## In3Se2 in Fdd2, (100) surface, 6.1 Å film
DFT (PBEsol) results
density of states within about 0.2 eV of the Fermi level: 0.421 states/eV per atom

## yttrium nickel silicide (Y2NiSi2) in C2/m, #12
DFT (PBEsol) results
formation energy: -0.9 eV/atom

## (100)-oriented intermetallic V3Co7 surface in C2/m, #12, thickness t = 18.6 Å
hybrid DFT (HSE06) results
computed band gap: 0.0 eV

## MnIr3Al2 in P4/mmm, Sn substituting for Al, 1 in 8
MACE-MPA-0 (machine-learned potential) results
substitution energy: 2.5 eV

## niobium platinum germanide (NbPtGe) in Pnma, #62, (010)-oriented surface, thickness t = 7.9 Å
DFT (r2SCAN) results
density of states within about 0.2 eV of the Fermi level: 0.769 states/eV per atom

## intermetallic Pt3Ni4 in Immm, #71
DFT (PBEsol) results
lowest optical phonon at the zone centre (negative if imaginary): 66.61 cm⁻¹

## Hf5MnFe4 in P4/mmm
MACE-MPA-0 (machine-learned potential) results
lowest optical phonon at the zone centre (negative if imaginary): 48.16 cm⁻¹

## Ti2SiGe in Pmmm, neutral Si-on-Ge antisite, 32-atom cell
DFT (r2SCAN) results
density of states within about 0.4 eV of the Fermi level: 0.570 states/eV per atom

## KTe (dipotassium ditelluride) in P63/mmc, #194, (11-20)-oriented surface, thickness t = 13.9 Å
r²SCAN+rVV10 results
computed smallest direct gap: 1.015 eV

## intermetallic TiCoNiGa in F-43m, #216
AM05 results
net magnetic moment: 0.0 μB/atom

## strontium lanthanum rhodium antimonide (Sr2LaRh4Sb3) in P-4m2, #115, neutral antimony monovacancy (4-fold site), 30-atom cell, μi = μi(pure element)
DFT (PBEsol) results
formation energy: 3.2 eV

## (11-20)-oriented In5NP4 surface in R3m, #160, thickness t = 8.1 Å
PET-MAD-S 1.6+D3(BJ) (machine-learned potential) results
surface energy: 0.7 J/m2

## niobium tin sulfide (NbSn3S8), neutral tin monovacancy (site 2 of 2) in a sheet, 36-atom cell, μi = μi(pure element)
r²SCAN+rVV10 results
remark: doubtful: it includes the strain energy of another functional's geometry
formation energy: 4.4 eV

## lithium rhenium bromide (Li2ReBr6) in P-31m, #162
DFT (PBEsol) results
remark: not the ground state; doubtful
mean electron effective mass: 1.85 m_e

## double perovskite LiLa2MoO6
DFT (r2SCAN) results
largest spin moment on one atom: 0.556 μB

## NbMoSSe3 in Pmm2
DFT (r2SCAN) results
density of states within about 0.4 eV of the Fermi level: 0.453 states/eV per atom

## LaCu4AsP2 in P4/nmm, #129, neutral arsenic monovacancy, supercell size: 32 atoms
r²SCAN+SOC results
density of states within about 0.4 eV of the Fermi level: 0.203 states/eV per atom

## ZnO (zinc oxide) in P3m1, #156, cadmium substituting for zinc (site 4 of 5), sublattice concentration 1/15
hybrid DFT (HSE06) results
remark: doubtful: it includes the strain energy of another functional's geometry
substitution energy: 1.2 eV

## (100)-oriented intermetallic Au4CuGa surface in Cmmm, #65, thickness t = 8.3 Å
DFT (r2SCAN) results
density of states within about 0.2 eV of the Fermi level: 0.280 states/eV per atom

## hafnium tantalum niobium carbide (Hf3Ta2NbC6) in P3m1, #156, vanadium substituting for tantalum (site 1 of 2), sublattice concentration 1/6
DFT (PBEsol) results
substitution energy: 0.9 eV

## Hf2CrSi2 in P4/mbm, (100) surface, 9.6 Å film
DFT (PBEsol) results
work function: 3.9 eV

## calcium platinum nitride (CaPtN) in P42/mmc, #131, neutral interstitial nitrogen, supercell size: 24 atoms
DFT (r2SCAN) results
density of states within about 0.4 eV of the Fermi level: 0.314 states/eV per atom

## intermetallic ZrPtGa in P-62m, #189
DFT (r2SCAN) results
density of states within about 0.4 eV of the Fermi level: 0.331 states/eV per atom

## intermetallic SrCa8Pd6 in R-3, #148
DFT (PBEsol) results
remark: without LO-TO splitting
highest zone-center phonon frequency: 222 cm-1

## sodium lithium copper fluoride (NaLiCuF6) in P312, #149, (11-20)-oriented surface, thickness t = 5.0 Å
HSE03 results
remark: doubtful: this k-mesh is coarse for a metal
ionization energy: 10.2 eV

## intermetallic Pd4Ni5 in I4/mmm, #139
EAM (force field) results
elastic constant C44: 74.85 GPa
Poisson's ratio (Hill average): 0.355
longitudinal speed of sound in a polycrystal: 4.583 km/s
transverse speed of sound in a polycrystal: 2.171 km/s
elastic Debye temperature: 310.4 K

## Si3Ge2Sn in Cm, #8
sX-LDA results
computed smallest direct gap: 0.674 eV

## Rb2AsSnH in P21/m, #11
hybrid DFT (HSE06) results
formation energy: -0.3 eV/atom

## scandium hafnium nitride (ScHf3N2) in P-3m1, #164
DFT-LDA results
density of states within about 0.4 eV of the Fermi level: 0.743 states/eV per atom

## ScTi3Co16Au4 in P-43m
DFT (PBEsol) results
net magnetic moment: 0.8 μB/atom

## Y6FeIn2 in P-62m, neutral Y vacancy (14-fold site), 27-atom cell
hybrid DFT (HSE06) results
density of states within about 0.4 eV of the Fermi level: 0.648 states/eV per atom
spin polarisation near the Fermi level: 2.58 %
net spin moment of the cell: 3.223 μB
largest spin moment on one atom: 3.056 μB

## intermetallic Hf9TiIn2 in P4/mmm, #123, neutral titanium-on-indium antisite, supercell size: 24 atoms
hybrid DFT (HSE06) results
density of states within about 0.4 eV of the Fermi level: 0.877 states/eV per atom